Formula & Space group & System & Functional & Remark & Result \\
\hline
Ba₃Au₈Sn₃ & C2/m & point defect Cu_Au (8-fold site), x_Cu = 12.5% & DFT-r2SCAN & - & lattice constant a 17.61 Å; lattice constant b 4.640 Å; lattice constant c 10.17 Å; mean distance from the doped site to its 8 nearest neighbours 2.893 Å; change in volume per atom -1.183 % \\
MnAu₅In & P4/mmm & - & SOGGA & - & density of states within about 0.4 eV of the Fermi level 0.457 states/eV per atom; spin polarisation near the Fermi level -24.69 %; largest spin moment on one atom 4.085 μB \\
La₈AgGa₂ & C2/m & - & DFT-PBEsol & without LO-TO splitting & highest zone-center phonon frequency 144 cm⁻¹ \\
HfCo6Zn5 & Cmmm & (010) surface, 6.1 Å film & DFT-r2SCAN & doubtful: it includes the strain energy of another functional's geometry & surface energy 1.7 J/m² \\
Cd₂Hg₂MgZn₅Se₁₀ & Pm & - & DFT-HSE06 & doubtful: it includes the strain energy of another functional's geometry & energy of mixing from CdHgZn3Se5 and CdHgMg3Se5 in the R3m structure 2.616 meV/atom \\
TaMo₃Se₇Te & P1 & point defect As_Se (site 1 of 7), substituted fraction x = 1/14 & rVV10 & - & substitution energy 1.3 eV \\
TiIrPdCu & F4̄3m & point defect Ru_Ir, substituted fraction x = 1/8 & DFT-r2SCAN & - & density of states within about 0.4 eV of the Fermi level 0.321 states/eV per atom \\
ScOCl & - & Br substituting for Cl in a sheet, 1 in 8 & DFT-r2SCAN & - & electron affinity 3.9 eV \\
Ag₃Al & P6̄m2 & (112̄0) facet, slab thickness = 8.7 Å & DFT-HSE06 & - & density of states within about 0.2 eV of the Fermi level 0.274 states/eV per atom \\
Sc₃CoCu₂ & Cmmm & (0 1 0) facet, slab thickness = 13.4 Å & HSE12s & - & net magnetic moment 0.0 μB per atom \\
TaVO5 & Pmc21 & neutral Cu interstitial, 28-atom cell & DFT-r2SCAN & - & largest shift of a host atom 0.662 Å \\
WMoO6 & Pm & sheet, 2 layers & DFT-PBEsol & doubtful & electron affinity 8.0 eV \\